Computed values

Within rSCAN, rock-salt ScSe (Fm-3m) is found to have a density of states within about 0.2 eV of the Fermi level of 0.605 states/eV per atom, a mean Fermi velocity of 6.637 10⁵ m/s and an energy relative to the P63/mmc structure of 35.93 meV/atom.

Within BEEF-vdW, Ti5Rh (#123) is found to have a volume of 16 Å³ per atom.

Within vdW-DF-cx, Al3BP4 (#160) is found to have a volume of 19 Å³ per atom.

RaSnCl5F (Cm) was studied in DFT (PBEsol), where its bulk modulus equals 20 GPa.

Within rMS-RPBEl, TaW3 (#10) is found to have a density of states within about 0.2 eV of the Fermi level of 0.335 states/eV per atom and a mean Fermi velocity of 7.899 10⁵ m/s.

Within MACE-MPA-0 (machine-learned potential), ZnPt2In (#25) ((010) biaxial strain, ε_∥ = +1%, ε_⊥ = 0) is found to have a lowest optical phonon at the zone centre (negative if imaginary) of 33.95 cm⁻¹.

CoPt8 (#139) was studied in PET-OMat-S (machine-learned potential), where its volume equals 15 Å³ per atom.

La2Ag5PtAl4 (#65) was studied in r2SCAN meta-GGA, where its volume equals 20 Å³ per atom.